| Compound | System | Theory | Remark | ΔE_seg of the lowest-energy segregation site vs. the most stable bulk Ir site (negative = favourable) [eV] |
|---|---|---|---|---|
| S at the Σ5 (310)[001] symmetric tilt grain boundary in fcc Ir | areal solute density 1.07 atoms/nm² | RPBE | the same calculation in r2SCAN missed its lab check | -1.80 |